At the r2SCAN+rVV10 level, MoO5Se (space group P2_1/m) shows a crystallographic density Dx of 4.29 g/cc, a decomposition energy (negative if stable) of 19 meV/atom and a cohesion energy of 4.78 eV atom⁻¹.
According to DFT-r2SCAN, Ga2B4O9 (space group C2/m) has a theoretical minimum direct band gap of 5.42 eV.